formula	case	functional	remark	result
clean (0001) surface of ruthenium	surface Ru atom (bonded to 9 Ru, and to 2 C of the adsorbate; 0.2 Å above the adsorbate-free surface's top heavy atom) beside the adsorbed product of the step Ru(dmbd)(CO)3 → Ru(dmbd)(CO)2* + CO* (dmbd = 2,3-dimethylbutadiene), coverage 0.99 per nm²	RPBE ΔSCF on r2SCAN+rVV10 geometries	its lab check passed, but had no case like this; the product may have lower forms	BE(Ru 3d5/2) relative to the Fermi edge with single-line experimental calibration 279.76 eV; binding energy offset of the ruthenium 3d5/2 photoemission peak from the substrate's own peak -0.24 eV
bare RuAl(110)	surface Ru atom (bonded to H, 6 Al and 4 Ru; level with the adsorbate-free surface's top heavy atom; one of 3 alike) beside reacted SiH3(NEt2) (split into C4H11NSi (on Al and Ru) and 2 × H (on Ru)), coverage 1.00 per nm²	RPBE ΔSCF on r2SCAN+rVV10 geometries	its lab check passed, but had no case like this; its calibration, in a metal, may not carry over; other products may be lower	BE(Ru 3d5/2) relative to the Fermi edge with single-line experimental calibration 278.68 eV